First-principles data

We ran PET-OMat-S (machine-learned potential) on V2CSn MAX phase (P63/mmc) and found that its bulk modulus is 137 GPa.
We ran DFT (PBEsol) on Sr<sub>2</sub>Si<sub>3</sub>Ge (Pmm2) and found that its bulk modulus is 49 GPa.
When Cs<sub>2</sub>SiH<sub>6</sub> (Fm-3m) is calculated with MACE-MPA-0 (machine-learned potential), the bulk modulus is 22 GPa.
When Ru4CoNi5 (P2/m) is calculated with r2SCAN meta-GGA (remark: doubtful), the bulk modulus is 245 GPa.
When Bi2RuAlO6 (R-3) is calculated with MACE-MPA-0 (machine-learned potential), the bulk modulus is 113 GPa.
We ran PET-OMAD-S+D3(BJ) (machine-learned potential) on BaTeWO<sub>6</sub> (P3) and found that its bulk modulus is 53 GPa.
When TaW<sub>3</sub>N<sub>4</sub> (Amm2) is calculated with DFT (PBEsol), the bulk modulus is 393 GPa.
When Cd3Sn (Pm-3m) is calculated with HISS, the bulk modulus is 53 GPa.
When La<sub>3</sub>Y<sub>3</sub>MgIn<sub>2</sub>Al<sub>3</sub> (Imm2) is calculated with HSE06 hybrid DFT, the bulk modulus is 55 GPa.
When TiBC (P6<sub>3</sub>/mmc) is calculated with PET-OMat-S (machine-learned potential), the bulk modulus is 236 GPa.
We ran PET-MAD-S 1.6 (machine-learned potential) on Cu<sub>2</sub>ZnSnO<sub>4</sub> (C2/m) and found that its bulk modulus is 134 GPa.
We ran rVV10 on TiTaS3Se (P3m1) and found that its bulk modulus is 44 GPa.